DFT results

Al3 Fe2 (I4/mmm)
functional: r2SCAN
incompressibility: 75 GPa

As1 C2 Se1 Y4 (P2/m)
functional: PET-MAD-S 1.6 (machine-learned potential)
Voigt–Reuss–Hill shear modulus: 60.00 GPa
isotropic Young's modulus in the Voigt–Reuss–Hill (VRH) scheme: 148.0 GPa
ν_VRH: 0.233
longitudinal sound speed in the polycrystalline material: 5.611 km s⁻¹
polycrystalline shear wave velocity: 3.309 km s⁻¹
Debye temperature derived from elastic moduli: 400.8 K

CO₂ phase III, +2.4% uniaxial strain along [100]
functional: HSE06+D3
lattice parameter along the a axis: 5.716 Å
lattice constant c: 6.544 Å
D_calc: 1.581 g/cm³
mean NN distance: 1.162 Å
smallest first-neighbour distance of carbon: 1.162 Å
longest center-to-vertex distance in the C coordination polyhedron: 1.162 Å
observed: unstrained CO2 (dry ice, Pa-3): density 1.563 g/cm³

ordered CdS₀.₂₅Te₀.₇₅ (P3m1)
functional: TM
computed bandgap energy: 0.5 eV